Calculated properties

When Hf4Zr3N8 [C2/m] is calculated with r²SCAN, the shear modulus is 172 GPa, the Young's modulus is 418 GPa, the Poisson ratio is 0.21, the density is 9.83 g/cm³, the hydrostatic bulk modulus is 243 GPa and the universal anisotropy index is 0.07. We ran r²SCAN on La5NbN6 (lanthanum niobium nitride) [No. 12] and found that its shear modulus is 77.0 GPa, its Young's modulus is 196 GPa, its Poisson ratio is 0.27, its density is 7.29 g/cm³, its hydrostatic bulk modulus is 145 GPa and its universal anisotropy index is 0.04. We ran r²SCAN on SrRh2Si2 (strontium rhodium silicide) [No. 139] and found that its shear modulus is 71.4 GPa, its Young's modulus is 170 GPa, its Poisson ratio is 0.19, its density is 6.46 g/cm³, its hydrostatic bulk modulus is 78.1 GPa and its universal anisotropy index is 1.3. We ran r²SCAN on the Pd-Pt-In compound PdPtIn2 [No. 225] and found that its shear modulus is 31.6 GPa, its Young's modulus is 88.6 GPa, its Poisson ratio is 0.40, its density is 12.6 g/cm³, its hydrostatic bulk modulus is 148 GPa and its universal anisotropy index is 2.6. When SrCrCuAs2 (strontium chromium copper arsenide) [No. 119] is calculated with r²SCAN, the shear modulus is 25.8 GPa, the Young's modulus is 68.0 GPa, the Poisson ratio is 0.32, the density is 5.71 g/cm³, the hydrostatic bulk modulus is 61.0 GPa and the universal anisotropy index is 0.51. When the La-Ni-Zn compound La2NiZn [No. 11] is calculated with r²SCAN, the shear modulus is 10.6 GPa, the Young's modulus is 29.2 GPa, the Poisson ratio is 0.37, the density is 6.57 g/cm³, the hydrostatic bulk modulus is 36.6 GPa and the universal anisotropy index is 1.6. We ran r²SCAN on MgPtAu2O4 (magnesium platinum gold oxide) [No. 10] and found that its shear modulus is 48.5 GPa, its Young's modulus is 132 GPa, its Poisson ratio is 0.36, its density is 11 g/cm³, its hydrostatic bulk modulus is 143 GPa and its universal anisotropy index is 1.5. When Mg2MnB6 [Pbam] is calculated with r²SCAN, the shear modulus is 160 GPa, the Young's modulus is 369 GPa, the Poisson ratio is 0.15, the density is 3.47 g/cm³, the hydrostatic bulk modulus is 174 GPa and the universal anisotropy index is 0.46.